DFT results

hexagonal Ti (0001) with a hexagonal Hf₂S (0001) overlayer by r2SCAN+rVV10 => work of separation 4.03 J/m², shortest interatomic distance across the interface 2.79 Å, contact potential -0.201 eV
tetragonal ZnSnP₂ (100) with a cubic NaCl (100) overlayer by r2SCAN+rVV10 => work of separation 0.212 J/m², shortest interatomic distance across the interface 2.91 Å, interface dipole Δ -0.0924 eV
PbFCl-type LaSF (001) with a cubic ZnSe (100) overlayer by r2SCAN+rVV10 => work of separation 0.906 J/m², shortest interatomic distance across the interface 2.58 Å, interface dipole Δ 0.301 eV
tetragonal Ba₂HfS₄ (001) with a Ruddlesden-Popper Ba₂ZrS₄ (001) overlayer by r2SCAN+rVV10 => work of separation 0.994 J/m², shortest interatomic distance across the interface 3.06 Å, interface dipole Δ 0.0939 eV
cubic BaS (100) with a cubic ScSb (100) overlayer by r2SCAN+rVV10 (remark: this method failed a lab check: work of separation) => work of separation 0.472 J/m²
Pm-3m LaSn3(110) on P63/mmc WS2(0001) by r2SCAN+rVV10 (remark: this method failed a lab check: work of separation) => work of separation 0.610 J/m²
Pm-3m BaMoO3(100) on F-43m GaSb(100) by r2SCAN+rVV10 (remark: this method failed a lab check: work of separation) => work of separation 1.05 J/m²
Fm-3m KCl(100) on I-42d ZnSnSb2(100) by r2SCAN+rVV10 => work of separation 0.115 J/m², shortest interatomic distance across the interface 3.56 Å, interface dipole Δ -0.152 eV
InSe (0001) (P6₃/mmc) with a cubic Mg₃NF₃ (100) overlayer by r2SCAN+rVV10 => work of separation 0.295 J/m², shortest interatomic distance across the interface 3.17 Å, interface dipole Δ -0.326 eV
rock-salt MgO (100) with a cubic AcH₂ (111) overlayer by r2SCAN+rVV10 (remark: this method failed a lab check: work of separation) => work of separation 0.555 J/m²
γ-Bi₂MoO₆ (100) with a TiO₂ (112) (I4₁/amd) overlayer by r2SCAN+rVV10 => work of separation 1.19 J/m², shortest interatomic distance across the interface 1.92 Å, interface dipole Δ 0.512 eV
monoclinic ZrS₃ (001) with a tetragonal BiOCl (001) overlayer by r2SCAN+rVV10 => work of separation 0.227 J/m², shortest interatomic distance across the interface 3.33 Å, interface dipole Δ 0.0817 eV
tetragonal Mo₂B (211) with a hexagonal WC (10-10) overlayer by r2SCAN+rVV10 => work of separation 5.31 J/m², shortest interatomic distance across the interface 1.60 Å, contact potential 0.640 eV
Ru(0001) on Zr-ended Zr2SnC(0001) (211 MAX structure) by r2SCAN+rVV10 => work of separation 5.01 J/m², work of adhesion (capped at twice the metal surface energy) 5.01 J/m², equilibrium contact angle 57.0 °, interface spacing 2.41 Å
Fm-3m NaF(100) on P3121 Te(10-10) by r2SCAN+rVV10 => work of separation 0.188 J/m², shortest interatomic distance across the interface 3.23 Å, interface dipole Δ -0.268 eV
cubic CsPbCl₃ (100) with a cubic KCl (100) overlayer by r2SCAN+rVV10 => work of separation 0.253 J/m², shortest interatomic distance across the interface 2.95 Å, interface dipole Δ -0.342 eV
cubic RuSi (110) with a hexagonal Nd (0001) overlayer by r2SCAN+rVV10 (remark: this method failed a lab check: work of separation) => work of separation 3.66 J/m²
cubic NaCl (100) with an orthorhombic YSi (001) overlayer, lattice match 2 by r2SCAN+rVV10 (remark: this method failed a lab check: work of separation) => work of separation 0.567 J/m²
monoclinic In₂Ge₂O₇ (111) with a tetragonal MgF₂ (100) overlayer, lattice match 2 by r2SCAN+rVV10 => work of separation 1.29 J/m², shortest interatomic distance across the interface 1.99 Å, interface dipole Δ 0.237 eV
monoclinic As₂Te₃ (201) with a cubic ZnSe (110) overlayer by r2SCAN+rVV10 => work of separation 0.179 J/m², shortest interatomic distance across the interface 2.86 Å, interface dipole Δ 0.336 eV
tetragonal CuAlS₂ (101) with a fcc Al (111) overlayer by r2SCAN+rVV10 (remark: this method failed a lab check: work of separation) => work of separation 1.00 J/m²
cubic CeO₂ (111) with a fcc Pt (111) overlayer, lattice match 3 by r2SCAN+rVV10 (remark: this method failed a lab check: work of separation) => work of separation 1.59 J/m²
tetragonal SrMoO₄ (001) with an orthorhombic perovskite NaMgF₃ (101) overlayer, lattice match 2 by r2SCAN+rVV10 => work of separation 1.11 J/m², shortest interatomic distance across the interface 2.10 Å, interface dipole Δ 0.141 eV
hexagonal NiSb (10-11) with a hexagonal TiB₂ (10-12) overlayer by r2SCAN+rVV10 => work of separation 3.88 J/m², shortest interatomic distance across the interface 2.00 Å, contact potential -1.02 eV
orthorhombic AlGaN₂ (100) [wurtzite (11-20)] with a tetragonal TiH₂ (101) overlayer, lattice match 4 by r2SCAN+rVV10 (remark: this method failed a lab check: work of separation) => work of separation 1.62 J/m²
c-BN (100) with a tetragonal ZrO₂ (001) overlayer, lattice match 2 by r2SCAN+rVV10 => work of separation 4.73 J/m², shortest interatomic distance across the interface 1.57 Å, interface dipole Δ -3.49 eV
R-3 MgPdF6(01-12) on R-3 MgTiO3(01-12) by r2SCAN+rVV10 => work of separation 1.00 J/m², shortest interatomic distance across the interface 2.03 Å, interface dipole Δ 1.64 eV
Fm-3m KCl(100) on Pa-3 MgSe2(100) by r2SCAN+rVV10 => work of separation 0.321 J/m², shortest interatomic distance across the interface 3.16 Å, interface dipole Δ -1.18 eV
fcc Cu (111) with a hexagonal Ru (10-10) overlayer by r2SCAN+rVV10 => work of separation 3.90 J/m², shortest interatomic distance across the interface 2.39 Å, contact potential -0.0969 eV
orthorhombic ZnSb (001) with a tetragonal MgF₂ (110) overlayer by r2SCAN+rVV10 => work of separation 0.451 J/m², shortest interatomic distance across the interface 2.19 Å, interface dipole Δ 0.189 eV
tetragonal Bi₂O₂Se (112) with a cubic RbF (100) overlayer by r2SCAN+rVV10 => work of separation 0.388 J/m², shortest interatomic distance across the interface 2.35 Å, interface dipole Δ -1.49 eV
P63/mmc TaS2(0001) on Pm-3n Nb3Sn(100) by r2SCAN+rVV10 => work of separation 2.31 J/m², shortest interatomic distance across the interface 2.32 Å, contact potential 2.41 eV